Compound & Space group & Case & Theory & Remark & Result \\
\hline
zinc-blende ZnS & - & biaxially strained by -0.5% in the (111) plane & PBEsol & - & energy difference ΔE with respect to the unstrained lattice 0.532 meV/atom; mean in-plane stress (negative in compression) -0.811 GPa \\
hcp Ag & - & biaxially strained by -2.4% in the (0001) plane & r²SCAN & doubtful & energy difference ΔE with respect to the unstrained lattice 12.62 meV/atom \\
Ge2N2O & Cmc21 & -3% biaxial strain in the (010) plane & revPBE+D3(BJ) & - & energy difference ΔE with respect to the unstrained lattice 16.29 meV/atom; mean in-plane stress (negative in compression) -6.729 GPa \\
rhombohedral Li₂NbAsO₆ & R3 & +1.5% uniaxial deformation along [0001] & PBEsol & - & energy difference ΔE with respect to the unstrained lattice 0.569 meV/atom; uniaxial stress σ (positive in tension) 1.680 GPa \\